DFT results

| Crystal | Space group | Case | Functional | Remark | Binding energy (positive for attraction) [eV] |
|---|---|---|---|---|---|
| Cu | Fm$\bar{3}$m, No. 225 | C_i–C_i defect pair, 108-site supercell, pair separation 1.34 Å, 3 common host neighbors, one C coordinated by 4 Cu and the other by 6 Cu | RPBE on rescaled r2SCAN geometries | not checked against measurements | 0.026 |